First-principles data

r2SCAN meta-GGA gives ReAlGe (I4mm) an in-plane (ab) hole effective mass of 0.24 m_0 and a hole effective mass along [001] of 41 m_0.

r2SCAN meta-GGA predicts that rubidium barium phosphate (RbBaPO₄) (Pnma) has a m*h,a of 6.1 m_0, a hole effective mass along [001] of 7.1 m_0 and a hole effective mass along [010] of 7.8 m_0.

r2SCAN+rVV10 gives Tl₂ScNpS₄ (P2/m) a hole effective mass along [010] of 0.22 m_0 and a m*h (∥ [101]) of 3.3 m_0.

r2SCAN+rVV10 predicts that RbCdGeAs₂ (P-1) has a mh* (12° from c*) of 0.39 m_0, a hole effective mass mh* at 3° from [010] of 1.6 m_0 and an effective mass of holes at 3° to the bc-plane normal of 19 m_0.

r2SCAN+rVV10 predicts that C₁₃H₁₄N₆O₂ (P-1) has a hole effective mass mh* at 2° from [010] of 5.7 m_0 and a hole mass 7° off the a-axis of 11 m_0.

r2SCAN+rVV10 gives Rb2KLaBr6 (P21/c) an effective mass of holes along c* of 6.4 m_0, a hole effective mass along [010] of 24 m_0 and a m*h,a of 34 m_0.

r2SCAN meta-GGA gives Cs₂ThPu₃O₁₂ (C2/m) a hole effective mass along [001] of 9.2 m_0 and a hole effective mass along [010] of 17 m_0.

r2SCAN+rVV10 gives KCdBr₂F (P2₁/m) a hole effective mass along [010] of 0.79 m_0 and a hole effective mass along a direction 2° from [101] of 1.9 m_0.

r2SCAN meta-GGA gives Ca3N2 (R-3c) an in-plane (ab) hole effective mass of 2.1 m_0 and a hole effective mass along [001] of 3.1 m_0.

r2SCAN+rVV10 gives C₅H₈AgBrN₂ (C2/c) a hole effective mass along [001] of 3.5 m_0.

r2SCAN meta-GGA gives CuP₃O₉ (P2₁2₁2₁) a hole effective mass along [001] of 12 m_0, a hole effective mass along [010] of 17 m_0 and a m*h,a of 19 m_0.

r2SCAN+U+rVV10 predicts that KCoNpCl6 (P312) has an in-plane (ab) hole effective mass of 27 m_0.

r2SCAN meta-GGA predicts that K₄MgU₃N₈ (R-3m) has an in-plane (ab) hole effective mass of 3.5 m_0.

r2SCAN+rVV10 gives C₁₆H₂₄N₆O₈ (P-1) a hole effective mass along a direction 6° from [1−10] of 7.8 m_0.

r2SCAN+rVV10 gives Ba3SeS2 (Immm) a hole effective mass along [010] of 0.65 m_0, a hole effective mass along [001] of 1.1 m_0 and a m*h,a of 1.1 m_0.

r2SCAN+U predicts that huntite-type gadolinium iron borate has an in-plane (ab) hole effective mass of 3.0 m_0 and a hole effective mass along [001] of 4.5 m_0.

r2SCAN meta-GGA gives FrCmO2 (P63/mmc) an in-plane (ab) hole effective mass of 6.2 m_0.

r2SCAN meta-GGA predicts that Li₂CuInF₈ (Cmmm) has a m*h,a of 3.8 m_0.

r2SCAN meta-GGA predicts that Na₂BiSbS₄ (P2/m) has a hole effective mass along [010] of 1.0 m_0, a hole mass 9° off the a-axis of 1.1 m_0 and a mh* (9° from c*) of 2.6 m_0.

r2SCAN+U gives CsCo(SeO4)2 (P-1) a hole effective mass mh* at 9° from [010] of 4.2 m_0, a hole effective mass along a direction 7° from [101] of 9.2 m_0 and an effective mass of holes at 30° to the bc-plane normal of 10 m_0.

r2SCAN+U+rVV10 gives MgMnBr₄ (P2/m) a hole effective mass along [010] of 0.62 m_0, a hole effective mass along a direction 17° from [101] of 10 m_0 and a hole effective mass along a direction 20° from [10−1] of 14 m_0.

r2SCAN+rVV10 predicts that RbAtF (I4/mmm) has an in-plane (ab) hole effective mass of 0.58 m_0.

r2SCAN meta-GGA gives LaWO₄Cl (Pnma) a hole effective mass along [001] of 1.9 m_0, a hole effective mass along [010] of 1.9 m_0 and a m*h,a of 6.1 m_0.

r2SCAN+rVV10 gives ordered Ba₀.₇₅Ca₀.₂₅S (P4/mmm) an in-plane (ab) hole effective mass of 1.0 m_0 and a hole effective mass along [001] of 0.75 m_0.